Calculated properties

crystal & space group & functional & remark & result \\
\hline
Mg$_{3}$PbTeSSe$_{2}$ & Cm & EV93 & - & mean electronic dielectric constant ε$_{∞}$ 5.549; n$_{∞}$ (orientational average) 2.356 \\
tantalum diselenide (TaSe$_{2}$) & R$\bar{3}$m & rev-vdW-DF2 & - & min. optical phonon freq. at Γ (imag. as negative) 148.2 cm^-1 \\
Zn$_{2}$BeSeTe$_{2}$ & Imm2 & r²SCAN & - & unit cell dimension a 4.092 angstrom; lattice constant b 12.36 angstrom; c-axis length 5.804 angstrom; ρ 5.361 g/cc; average nearest-neighbor distance 2.420 angstrom; mean interatomic distance between beryllium and its 4 nearest neighbouring atoms 2.400 angstrom \\
AlIn$_{2}$ScN$_{4}$ & I$\bar{4}$ & LDA & - & mean atomic volume 13.4 A^3/atom \\
Ba$_{2}$TeSe$_{2}$S & P1 & optB88-vdW & doubtful: the gap is so narrow that the bands may be inverted & m$_{e}$* 0.08 m_0 \\
Ru$_{3}$FeCo$_{4}$ & Im$\bar{3}$m & r²SCAN & - & mean atomic volume 12.7 A^3/atom \\
NiCeGe$_{3}$ & Fmm2 & PBEsol+SOC & - & density of electronic states g(E) within roughly 0.4 eV on either side of the Fermi level 1.770 states/eV per atom; largest single-site spin moment (m$_{max}$) 0.509 Bohr magnetons; maximum absolute site-resolved orbital moment m$_{orb}$ 0.492 Bohr magnetons \\
PbLi$_{2}$Cl$_{4}$ & C2/m & r²SCAN & - & static dielectric constant κ 9.4 \\